According to BEEF-vdW, NbAsS in Immm, no. 71 (in the NbPS lattice) has an electronic density of states near the Fermi level (within about 0.2 eV) of 0.677 states/eV per atom.
At the LAK level, Zr₅TaIr₂ in P4̄m2, no. 115 (in the Ti₅TaIr₂ lattice) shows an electronic density of states near the Fermi level (within about 0.2 eV) of 0.843 states/eV per atom.
According to PBEsol, K2NiF4-type Sr₂VO₄ has an electronic density of states near the Fermi level (within about 0.2 eV) of 0.324 states/eV per atom, a spin polarization near the Fermi level of 82.45 % and a maximum local spin moment of 0.632 Bohr magnetons.
At the HSE06 level, TaNi₂In in Fm3̄m, no. 225 shows an electronic density of states near the Fermi level (within about 0.2 eV) of 0.346 states/eV per atom, an avg. Fermi velocity vF of 5.374 10⁵ m/s, a shear modulus (VRH average) of 71.49 GPa, a VRH Young's modulus of 190.8 GPa, a C11 of 246.5 GPa and a C12 of 165.2 GPa.
According to PBEsol, ordered In₀.₅Ga₀.₅Se in C2/c, no. 15 (in the InGaS₂ lattice) has an electronic density of states near the Fermi level (within about 0.2 eV) of 0.072 states/eV per atom.
At the r2SCAN level, TiCuGe in P4/nmm, no. 129 shows an electronic density of states near the Fermi level (within about 0.2 eV) of 0.452 states/eV per atom, a directionally averaged bare plasma frequency of 4.303 eV, a Drude plasma frequency for light polarized in the basal plane of 4.247 eV, a c-axis Drude plasma frequency of 4.415 eV, an orientation-averaged ρλ product of 13.17 10⁻¹⁶ Ω m² and an in-plane ρ0 × λ (⊥ c) of 13.93 10⁻¹⁶ Ω m².
According to PBEsol, AuInSn₂ in P4/mmm, no. 123 (remark: doubtful) has an electronic density of states near the Fermi level (within about 0.2 eV) of 0.441 states/eV per atom and an avg. Fermi velocity vF of 8.236 10⁵ m/s.
According to OFR2, MgSnTe₂ in R3̄m, no. 166 has an electronic density of states near the Fermi level (within about 0.2 eV) of 0.018 states/eV per atom.